Calculated properties

ωB97M-V//ωB97X-D3(BJ) predicts that the gas-phase dissociative electron attachment e⁻ + HfCl3(NHtBu) → HfCl2(NHtBu) + Cl⁻ (remark: not checked against measurements) has a thermodynamic threshold energy at 0 K of 1.76 eV.
PBE0-D3(BJ)//ωB97X-D3(BJ) predicts that the gas-phase dissociative electron attachment e⁻ + GaH3(SMe2) → GaH2(SMe2)⁻ (as loosely held pieces) + H (remark: not checked against measurements) has a thermodynamic threshold energy at 0 K of 2.62 eV.
B2GP-PLYP-D3(BJ)//ωB97X-D3(BJ) predicts that dissociative electron ionisation of an isolated WO(OH)₂ molecule giving neutral W(OH)₂, O⁺ and 2 outgoing electrons (remark: not checked against measurements; a ground state's spin is unsure) has a thermodynamic threshold energy at 0 K of 21.36 eV.
CCSD(T)//ωB97X-D3(BJ) predicts that the gas-phase dissociative electron attachment e⁻ + AsO2(OH) → AsO2 + OH⁻ (remark: not checked against measurements) has a thermodynamic threshold energy at 0 K of 1.50 eV.